Computed values

Compound & System & Theory & Remark & Result \\
\hline
gaseous MoCp2Me2 & name: bis(cyclopentadienyl)dimethylmolybdenum & ωB97X-D3(BJ) & - & zero-point energy 6.726 eV \\
gaseous Mo(CO)(NO)⁻ & singlet, anion of: carbonyl(nitrosyl)molybdenum & ωB97X-D3(BJ) & - & zero-point energy 0.414 eV; lowest harmonic wavenumber 97 cm-1; highest harmonic wavenumber 1926 cm-1 \\
gaseous SiI(NMe2)2⁻ & singlet, anion of: bis(dimethylamido)iodosilicon & ωB97X-D3(BJ) & - & zero-point energy 4.528 eV \\
gaseous Sn(tBu)(NMe2)2 & name: (tert-butyl)bis(dimethylamido)tin & ωB97X-D3(BJ) & - & zero-point energy 7.768 eV \\
gaseous TaOCl3⁻ & doublet, anion of: trichlorooxotantalum & ωB97X-D3(BJ) & - & zero-point energy 0.161 eV; lowest harmonic wavenumber 67 cm-1; highest harmonic wavenumber 982 cm-1 \\
gaseous TiCl3(StBu)⁺ & doublet, cation of: (tert-butanethiolato)trichlorotitanium & ωB97X-D3(BJ) & the ion is at best metastable & zero-point energy 3.498 eV \\
gaseous Ti(NMe2) & name: (dimethylamido)titanium & ωB97X-D3(BJ) & a ground state's spin is unsure & zero-point energy 2.208 eV \\
gaseous BaF2⁻ & doublet, anion of: barium difluoride & ωB97X-D3(BJ) & - & zero-point energy 0.053 eV \\
gaseous RhCp(NCMe) & name: (acetonitrile)(cyclopentadienyl)rhodium & ωB97X-D3(BJ) & - & zero-point energy 3.560 eV \\
gaseous ZnCl(O2CH) & name: chloro(formato)zinc & ωB97X-D3(BJ) & - & zero-point energy 0.682 eV; lowest harmonic wavenumber 78 cm-1; highest harmonic wavenumber 3125 cm-1 \\
gaseous SnH3(vinyl) & name: trihydrido(vinyl)tin & ωB97X-D3(BJ) & - & zero-point energy 1.706 eV \\
gaseous IrCp(thf) & name: (cyclopentadienyl)(tetrahydrofuran)iridium & ωB97X-D3(BJ) & a ground state's spin is unsure & zero-point energy 5.538 eV \\
gaseous BH2(CF3)⁺ & doublet, cation of: (trifluoromethyl)borane & ωB97X-D3(BJ) & - & zero-point energy 0.899 eV; lowest harmonic wavenumber 88 cm-1; highest harmonic wavenumber 2883 cm-1 \\
gaseous [InI3]2 & name: indium triiodide dimer & ωB97X-D3(BJ) & - & zero-point energy 0.123 eV; lowest harmonic wavenumber 15 cm-1; highest harmonic wavenumber 261 cm-1 \\
gaseous SiF4(NH3)⁺ & doublet, in loosely held pieces, cation of: amminetetrafluorosilicon & ωB97X-D3(BJ) & - & zero-point energy 1.273 eV \\
gaseous SiMe(CF3)⁻ & doublet, anion of: methyl(trifluoromethyl)silicon & ωB97X-D3(BJ) & - & zero-point energy 1.339 eV \\
gaseous FeF3 & name: iron trifluoride & ωB97X-D3(BJ) & - & zero-point energy 0.161 eV \\
gaseous n-C3F7I⁻ & doublet, anion of: heptafluoro-1-iodopropane & ωB97X-D3(BJ) & - & zero-point energy 0.998 eV \\
gaseous GaMe(OH) & name: hydroxo(methyl)gallium & ωB97X-D3(BJ) & - & zero-point energy 1.322 eV; lowest harmonic wavenumber 22 cm-1; highest harmonic wavenumber 3912 cm-1 \\
gaseous AsMe2(iPr) & name: isopropyldimethylarsine & ωB97X-D3(BJ) & - & zero-point energy 4.602 eV \\
gaseous VMe⁻ & quartet, anion of: methylvanadium & ωB97X-D3(BJ) & - & zero-point energy 0.889 eV; lowest harmonic wavenumber 429 cm-1; highest harmonic wavenumber 3019 cm-1 \\
gaseous PH(tBu)⁻ & singlet, anion of: (tert-butyl)hydridophosphorus & ωB97X-D3(BJ) & - & zero-point energy 3.508 eV \\
gaseous ZnMe(OH)⁺ & doublet, cation of: hydroxo(methyl)zinc & ωB97X-D3(BJ) & - & zero-point energy 1.236 eV; lowest harmonic wavenumber 66 cm-1; highest harmonic wavenumber 3846 cm-1 \\
gaseous InCl3(PMe3) & name: trichloro(trimethylphosphine)indium & ωB97X-D3(BJ) & - & zero-point energy 3.230 eV \\